the Σ3 (22-1)/(001)[1-10] asymmetric tilt grain boundary in fcc Cu by r2SCAN meta-GGA => minimum Cu–Cu separation 2.42 Å
cubic Cu<sub>3</sub>N by rev-vdW-DF2 => nearest-neighbour Cu-Cu distance 2.694 Å, shortest Cu-N interatomic distance 1.905 Å
cubic Cu<sub>2</sub>O (space group Pn-3m) by rev-vdW-DF2 => nearest-neighbour Cu-Cu distance 3.023 Å, shortest Cu-O interatomic distance 1.851 Å